Computed values

Compound	Space group	System	Theory	Remark	Result
YPt₃B	I4mm	-	r²SCAN	-	average volume per atom 15.8 A^3/atom
CsLi₂Br₃	Cmcm	-	r²SCAN+rVV10	-	density 3.58 g/cm^3; formation energy with respect to competing phases 11 meV/atom; E_coh per atom 3.24 eV per atom
U₂TiO₆	P2/c	-	r²SCAN	-	average discharge voltage to a 0.05 V cutoff vs. Li metal 0.33 V; Li storage capacity down to 0.05 V 519 mAh/g; relative volume change upon reaction with lithium down to 0.05 V 74 %
Ba₃Ho₄O₉	R32	-	HSE	4f levels left out	calculated band gap Eg 4.80 eV
RbNa2CrO4	I-42m	-	r²SCAN+U	-	calculated band gap Eg 0.65 eV
Bi2OSe2	P4/nmm	-	vdW-DF-cx	-	total magnetic moment per atom 0.00 Bohr magnetons per atom
MgGe(BO₃)₂	P2/c	-	HSE	-	calculated band gap Eg 5.50 eV
Cd2MnO4	I41/amd	-	r²SCAN+U	-	average volume per atom 12.7 A^3/atom
MgAu₂S₂	I-42d	-	r²SCAN	-	formation energy per atom -0.64 eV per atom
KNi₂NbO₆	P312	-	r²SCAN+rVV10	-	average volume per atom 13.9 A^3/atom
Ti₂O₃(SO₄)	F222	-	HSE	-	formation energy per atom -2.44 eV per atom
KCrCl3	P2/m	double counting: following, kelvin: 600	PBEsol+DMFT at 600 K, paramagnetic	-	paramagnetic bandgap Eg calculated with DMFT 2.6 eV; maximum persistent local magnetic moment along one axis in the paramagnetic state (DMFT) 4.0 μ_B; largest instantaneous local magnetic moment along one axis from DMFT 4.03 μ_B
Yb2Al3Si3	Amm2	-	r²SCAN	-	density 5.66 g/cm^3; formation energy with respect to competing phases 67 meV/atom; E_coh per atom 4.00 eV per atom; DOS at EF 0.46 per eV per atom
Ag4(AsO4)Cl	P21	-	r²SCAN+rVV10	-	formation energy per atom -0.74 eV per atom
MgInF₃	Pm-3m	-	r²SCAN	-	total magnetic moment per atom 0.00 Bohr magnetons per atom
NaTiO₂	Pmmn	-	r²SCAN	-	largest atomic magnetic moment 0.57 μ_B; magnetization 0.00 T; Fermi-level spin polarization magnitude 0.0 %; lowest energy among non-FM spin configurations, referenced to FM -49.9 meV per magnetic atom
Tl₄MoO₅	R3c	-	r²SCAN	-	density 6.25 g/cm^3; E_coh per atom 4.12 eV per atom
Mn₆RuOs	R-3m	-	r²SCAN	-	formation energy per atom -0.08 eV per atom
CsK₂AuO₂	Pnma	-	DD-r²SCANH with spin-orbit coupling	-	calculated band gap Eg 4.57 eV
Be₅Al₃B₄	I-42m	-	GGA-PBE	-	density 2.42 g/cm^3; E_coh per atom 4.53 eV per atom; DOS at EF 0.13 per eV per atom
ZnTc₂O₆	P4₂/mnm	-	r²SCAN	-	formation energy per atom -1.57 eV per atom
inverse spinel MgGa₂O₄	P4₁22	nonmagnetic calculation	r²SCAN+U	-	average volume per atom 10.1 A^3/atom
Gd₃RhPt₂Sn₃	P-62m	-	GGA-PBE	-	largest atomic magnetic moment 6.96 μ_B; magnetization 0.00 T; Fermi-level spin polarization magnitude 0.0 %; lowest energy among non-FM spin configurations, referenced to FM -2 meV per magnetic atom
GaAl3As4	P-4m2	-	r²SCAN+rVV10	-	density 4.12 g/cm^3; formation energy with respect to competing phases 2 meV/atom; E_coh per atom 3.88 eV per atom